| compound | case | functional | C-Li separation at the saddle point (bond formed in the reaction) [Å] | Si-F separation at the saddle point (bond formed in the reaction) [Å] | interatomic Si-C distance in the activated complex (bond cleaved by the reaction) [Å] | interatomic F-Li distance in the activated complex (bond cleaved by the reaction) [Å] | lower bound on the barrier's imaginary frequency along the reaction coordinate at the transition state [1/cm] |
|---|---|---|---|---|---|---|---|
| (100) surface of LiF | ligand transfer F* + Si(CH3)4 → CH3* + SiF(CH3)3, which hands CH3 to a top Li atom (originally bonded to 5 F), 1.18 nm² cell | r2SCAN+rVV10 | 2.08 | 1.70 | 3.22 | 2.43 | 73 |